r2SCAN+rVV10 run on TiCuSiAs [P4/nmm] finished: ρ_calc = 6.17 g/cm^3, energy above the convex hull of competing phases = 37 meV/atom, cohesive energy E_c = 4.76 eV per atom, total density of states (TDOS) at E_F = 0.24 per eV per atom
r²SCAN run on Mn₂CoGe₂ [Pnma] finished: E_form = -0.17 eV per atom
r2SCAN+rVV10 run on indium monoselenide (InSe) [I4̄2d] finished: E_form = -0.49 eV per atom; vs observed: InSe (phase not stated): formation enthalpy = -28.2 kcal/mol, or -0.611 eV/atom (298 K, combustion calorimetry)
r²SCAN run on LiDySe2 [R-3m] finished: V/N = 23.1 Å^3/atom
r²SCAN run on NaSbO2 [C2/c] finished: compression modulus = 37 GPa
GGA-PBE run on Na₃NbSe₄ [Pmn2₁] finished: E_form = -0.97 eV per atom
r2SCAN+rVV10 run on lead sulfide (PbS) [Pnma] finished: net magnetic moment μ = 0.00 Bohr magnetons per atom
DD-r2SCANH with spin-orbit coupling run on PbSnO₂ [P4/nmm] finished: excess of the smallest direct bandgap over the fundamental bandgap at the DD-r2SCANH level = 1.19 eV
HSE run on LiHfPtIn [F4̄3m] finished: computed band-gap energy = 1.41 eV
GGA-PBE run on Sc₃NiAl₃Si₂ [P6̄2m] finished: E_form = -0.74 eV per atom
r2SCAN+rVV10 run on SrRhP [P6₃/mmc] finished: net magnetic moment μ = 0.00 Bohr magnetons per atom
the Wannier-Mott model (on r2SCAN's masses and permittivity) run on La₃Cu₃Sb₄ [I4̄3d] finished: computed excitonic binding energy entering the optical bandgap = 0.01 eV
GGA-PBE run on germanium disulfide (GeS₂) [Pm] finished: ρ_calc = 2.84 g/cm^3, energy above the convex hull of competing phases = 95 meV/atom, cohesive energy E_c = 3.53 eV per atom, total density of states (TDOS) at E_F = 0.05 per eV per atom; vs observed: GeS2 (phase not stated): density = 3.01 g/cm³, cohesive energy = 3.63 eV per atom (heats of formation)
GGA-PBE run on elpasolite Cs2NaBiF6 [Fm-3m] finished: E_form = -2.66 eV per atom
r²SCAN run on RuPt2Al3 [P-3m1] finished: V/N = 13.9 Å^3/atom
r²SCAN run on IrInSn [F4̄3m] finished: E_form = -0.29 eV per atom
r²SCAN run on Ce₃Ta₂N₆ [I4/mmm] finished: E_form = -1.62 eV per atom
r2SCAN+rVV10 run on Cs₅AuSeI₂ [P4/nmm] finished: net magnetic moment μ = 0.00 Bohr magnetons per atom
r2SCAN+D3 run on BiHgS₂Cl [Pnma] finished: ρ_calc = 7.05 g/cm^3
GGA-PBEsol run on Ca₂PdPt₂Be [C2/m] finished: net magnetic moment μ = 0.00 Bohr magnetons per atom
r²SCAN run on Cr₅F₁₂ [P1̄] finished: net magnetic moment μ = 0.00 Bohr magnetons per atom
r2SCAN+U run on Co₃O₂(BO₃) [Pbam] finished: E_form = -1.66 eV per atom
r²SCAN run on chromium antimonate (CrSbO₄) [I4₁md] finished: ρ_calc = 6.09 g/cm^3, cohesive energy E_c = 4.85 eV per atom
r2SCAN+rVV10 run on CsTlCl₂ [Fm3̄m] finished: E_form = -1.75 eV per atom
r²SCAN run on Al3BO6 [P21] finished: E_form = -3.11 eV per atom
r²SCAN run on Gd₂NiSi₂ [Amm2] finished: net magnetic moment μ = 3.00 Bohr magnetons per atom
r²SCAN run on Ca₅Pt₂Bi [I4/mcm] finished: ρ_calc = 5.89 g/cm^3, cohesive energy E_c = 3.93 eV per atom, total density of states (TDOS) at E_F = 0.63 per eV per atom
r²SCAN run on thorium oxyfluoride (ThOF₂) [Pm] finished: computed smallest direct gap = 5.56 eV
r²SCAN run on NaCuSe [P6₃/mmc] finished: ρ_calc = 4.60 g/cm^3, cohesive energy E_c = 3.23 eV per atom
r²SCAN run on TiNi₂Si₂ [I4/mmm] finished: largest site-resolved magnetic moment = 0.12 μB, magnetisation μ_0M = 0.07 T, modulus of the electron spin polarization P(E_F) = 15 %, min(E_non-FM) − E_FM = 1 meV per magnetic atom
r2SCAN+rVV10 run on alpha-magnesium bismuthide finished: E_form = -0.31 eV per atom; vs observed: formation enthalpy = -36.5 kcal/mol
r²SCAN run on Mg5CdBi4 [R3m] finished: ρ_calc = 6.11 g/cm^3, total density of states (TDOS) at E_F = 0.087 per eV per atom